Computed values

Substitutional Zn on the Cu site in AgCu<sub>2</sub>Cl<sub>4</sub> (space group P-42m, No. 111) (1 out of 8) was studied in GGA-PBEsol, where its substitution energy equals -1.72 eV. The (111) facet of ceria (CeO<sub>2</sub>) (d<sub>slab</sub> = 12.5 Å) was studied in TASK, where its electron affinity equals 3.92 eV. Experiment gives CeO2 (Fm-3m) an electron affinity of 4 eV (from conduction band minimum versus vacuum). The (100) facet of TiMo<sub>6</sub> (space group Fmmm, No. 69) (d<sub>slab</sub> = 7.8 Å) was studied in DFT-LDA, where its work function equals 4.27 eV. The (100) facet of Ru<sub>3</sub>Rh (space group Imm2, No. 44) (d<sub>slab</sub> = 8.1 Å) was studied in r2SCAN meta-GGA, where its density of states within about 0.2 eV of the Fermi level equals 1.453 states/eV per atom. The (010) facet of PdNi<sub>2</sub>B (space group Cmcm, No. 63) (d<sub>slab</sub> = 8.3 Å) was studied in HSE03 (remark: doubtful: it includes the strain energy of another functional's geometry), where its surface energy equals 1.72 J/m2. Within GGA-PBEsol, a neutral Tl vacancy in RbTlS5 (space group Cm) (28-atom cell) is found to have a calculated widest gap near the Fermi level of 1.211 eV and a calculated gap between filled and empty levels of 0.034 eV. Within r2SCAN meta-GGA, Si4PN3 (space group C2/m) is found to have a median energy of the optical transitions of 5.382 eV and an energy of mixing from SiN and SiP in the Pnnm structure of 279.3 meV/atom. Within GGA-PBEsol, the (110) facet of Hf<sub>5</sub>In (space group P4/mmm, No. 123) (d<sub>slab</sub> = 4.4 Å) is found to have a density of states within about 0.2 eV of the Fermi level of 1.012 states/eV per atom. LaAuAs (space group P63/mmc) was studied in SevenNet-l3i5 (machine-learned potential) (remark: doubtful: it relaxed to a cell whose proportions differ from the given one's by over 8%), where its formation energy equals -1.06 eV/atom. C54 TiSi<sub>2</sub> (space group Fddd, No. 70) was studied in HISS, where its density of states within about 0.4 eV of the Fermi level equals 0.255 states/eV per atom. RhNi<sub>3</sub>Se<sub>8</sub> (space group P-3m1, No. 164) was studied in r2SCAN meta-GGA, where its density of states within about 0.4 eV of the Fermi level equals 0.367 states/eV per atom. rhombohedral CrI<sub>3</sub> was studied in HISS, where its magnetic moment equals 0.75 μB/atom. Measurements on it find a saturation moment per atom of 0.775 μB (BiI3 type). A neutral vacant Ca site (4-fold site) in Ca<sub>2</sub>Pb (space group Pnma, No. 62) (supercell size: 24 atoms) was studied in BEEF-vdW, where its calculated gap between filled and empty levels equals 0.000 eV. Within PET-OMat-S (machine-learned potential), the (10-10) surface of Mn3Sn (space group P63/mmc) (9.3 Å film) is found to have a surface energy of 1.16 J/m2. N substituting for C (6-fold site) in Cr3C2 (space group Cmcm) (1 in 12) was studied in r2SCAN+rVV10, where its density of states within about 0.4 eV of the Fermi level equals 0.732 states/eV per atom. Cu<sub>4</sub>In<sub>4</sub>Se<sub>5</sub>S<sub>3</sub> (space group Imm2, No. 44) was studied in B3LYP, where its calculated band gap equals 1.21 eV.